Computed values

According to vdW-DF-cx, FeZnSSe (Cm) (+1.6% biaxial strain in the (001) plane) has a maximum atom-resolved spin moment of 3.226 μ_B. According to PBEsol, In2RuFeO6 (R3) has a maximum atom-resolved spin moment of 3.618 μ_B. At the r2SCAN level, ordered GdGa0.5Al0.5O3 (R3) shows a maximum atom-resolved spin moment of 6.757 μ_B. According to revTPSS, MnZn4 (Im-3m) (+2% uniaxial strain along [001]) (remark: not the ground state) has a maximum atom-resolved spin moment of 2.926 μ_B. At the r2SCAN level, Zn3BiFeO6 (Cm) shows a maximum atom-resolved spin moment of 4.000 μ_B. According to RPBE, MnZnS2 (Cm) has a maximum atom-resolved spin moment of 4.040 μ_B. At the PBEsol level, Ti3VO8 (Cm) (+2% biaxial strain in the (001) plane) shows a maximum atom-resolved spin moment of 0.657 μ_B, a total energy per atom referenced to zero strain of 9.863 meV atom⁻¹ and an average in-plane stress (σxx + σyy)/2 (tensile > 0) of 6.479 GPa. At the PBEsol level, Cr3FeO6 (R3) (-1% biaxial strain in the (0001) plane) shows a maximum atom-resolved spin moment of 3.975 μ_B.